Calculated properties

TaTiWMo (F-43m) was studied in LDA, where its V/N equals 15.5 Å³/atom.
Within SOGGA, Ba2Mn4PbGe3 (Amm2) is found to have a V/N of 20.8 Å³/atom.
Sc2HfAlN (P4/mmm) (using the Sc2TiAlN cell parameters) was studied in HSE06, where its electronic DOS in a window of about ±0.2 eV centered on the Fermi energy equals 0.432 states/eV per atom.
NiAs-type NbS (+1.5% (10-10) biaxial strain) was studied in PBEsol (remark: without LO-TO splitting), where its highest Γ-point phonon frequency equals 383 cm⁻¹.
Cs4AuLiAs2 (C2/m) was studied in PBEsol, where its V/N equals 34.8 Å³/atom.
CaPdO3 (R-3) was studied in PBEsol, where its V/N equals 12.4 Å³/atom.
BeCd2Se3 (P3m1) was studied in HSE06, where its calculated electronic band gap equals 1.88 eV.
Within HSE06, ordered In0.25Ga0.5Al0.25P (P-42m) is found to have a calculated lowest direct bandgap of 2.247 eV.
Within RPA@r2SCAN, MgPd2As (Fm-3m) is found to have a formation energy per atom of -0.52 eV per atom.
Within PBEsol, NbRuRhPt (Pmmm) (using the MoRuRhPt cell parameters) is found to have an electron-phonon coupling strength λ of 0.236 and an electronic MFP λe (T = 300 K) of 14.43 nm.
SrAlInSnO6 (R3) was studied in PBEsol, where its θD from the mean sound velocity equals 481.1 K.
GaAl2BP4 (R3m) (-1.2% biaxial strain in the (0001) plane) was studied in r2SCAN, where its strain-induced change in total energy equals 3.519 meV/atom and its average in-plane normal stress (+ tensile, − compressive) equals -2.615 GPa.
Within WC, CuSc2AsS2 (I-4m2) (remark: without LO-TO splitting) is found to have a highest Γ-point phonon frequency of 355 cm⁻¹.
Within r2SCAN, CoPd3 (P4/mmm) ((001) in-plane biaxial strain of +2%, no out-of-plane cell relaxation) (remark: doubtful) is found to have a strain-induced change in total energy of 15.30 meV/atom.
Ba2RuZnO6 (Fm-3m) (ε = +2% along [111], all other strain components zero) was studied in CHGNet 0.3.0 (machine-learned potential) (remark: not the ground state; without LO-TO splitting), where its highest Γ-point phonon frequency equals 640 cm⁻¹.
Within r2SCAN, Rh3Pt (Pm-3m) is found to have an electron-phonon coupling strength λ of 0.446 and an electronic MFP λe (T = 300 K) of 6.223 nm.